| crystal | symmetry | case | method | remark | result |
|---|---|---|---|---|---|
| CZr | Fm-3m, cubic | vacancy-mediated migration of Sn, at a C lattice site with a paired C vacancy, rich limits bounded by the pure elements or by spontaneously forming vacancies, no competing compounds included | PBEsol on r2SCAN geometries | the same calculation in r2SCAN missed its lab check; diffusion in real samples may be far faster | Zr-rich activation energy for diffusion via equilibrium vacancies 2.88 eV; C-rich activation energy for diffusion via equilibrium vacancies 3.85 eV |
| fluorinated Y2O3(111) surface of the bixbyite phase at a F coverage of 3.1 nm⁻² | - | reaction Y(HCOO)2* + F* → Y vacancy + YF(HCOO)2(g) at a top Y atom (originally bonded to 3 O and 3 F), 1.94 nm^2 surface supercell | HSE06-D3(BJ)//r2SCAN+rVV10 | not checked against measurements; a state may be metastable | ΔE_des of the etch product 7.71 eV |
| Mo(110), with half a layer of O in threefold hollows (2×1) | - | C atom (bonded to O and Ru, and to 3 Mo of the surface; one of 2 alike) of intact adsorbed tricarbonyl(1,3-cyclohexadiene)ruthenium, coverage 0.89 per nm² | r2SCAN+rVV10 | a bond of the surface opens | d(C–O) 1.33 Å; d(C–Ru) 1.97 Å; shortest C–Mo bond length to the surface 2.13 Å; distance from C to the farthest surface Mo atom bonded to it 2.46 Å; vertical position with respect to the top non-H surface atom prior to adsorption 0.3 Å |
| amorphous GaF3 | - | reaction Ga(HCOO)2* + F* + HCOOH(g) → Ga(HCOO)3* + HF(g) at a top Ga atom (originally bonded to 5 F), 1.39 nm^2 surface supercell | RPBE//r2SCAN+rVV10 | not checked against measurements; one site of one small amorphous model | ΔE_uptake of the ligand 0.58 eV |
| the reaction Rh(acac)(cod)* → Rh(cyclo[CH2CH2CHCHCH2CHCHCH])(acac)* + H* on Rh(111) precovered with 5.7 CO per nm² | - | 1.57 nm² cell, acac: acetylacetonate, cod: 1,5-cyclooctadiene | harmonic transition-state theory on optB88-vdW//rev-vdW-DF2 | the same calculation in rev-vdW-DF2 missed its lab check on clean surfaces' barriers; may be too fast, as any rise to the separated fragments isn't counted | log₁₀ of the forward rate constant k_f (s⁻¹) at 200 °C 4.5; log₁₀ of the forward rate constant k_f (s⁻¹) at 300 °C 6.0; log₁₀ of the forward rate constant k_f (s⁻¹) at 400 °C 7.0 |
| HfZrO4 | Pc | Ti on Hf's site next to interstitial H, polar orthorhombic phase, Hf and Zr in alternate (001) planes, charge -3, spin 1, about C1 symmetry, nucleus: Zr with 7 O at 2.07 to 2.34 Å, 3.4 Å from the atom with the most spin | DD-PBE0 on HSE06 geometries | hardly checked against measurements for such a metal; the isotropic part lacks core polarization | ⁹¹Zr anisotropic hyperfine coupling constant b (A∥ = a + 2b) -0.28 MHz |
| monoclinic O2Zr | - | N_{O}–Y_{Zr} center, charge +3, spin 1/2, on the O site with 3 Zr at a mean 2.09 Å, about C1 symmetry, nucleus: Y with 6 O at 2.16 to 2.35 Å, part of the defect, 3.63 Å from the atom with the most spin | PBEsol on HSE06 geometries | - | ∫(ρ↑ − ρ↓) dV over the atom's Voronoi cell 0.002 electrons |
| hydroxylated α-Al2O3(0001) with 15.3 bridging OH per nm² | - | reaction O-H* + Al(iBu)3 → O-Al(iBu)2* + isobutane (first ligand exchange), slab area 1.37 nm² per cell | r2SCAN+rVV10 | - | d_Al–O (newly formed bond, final state) 1.78 Å |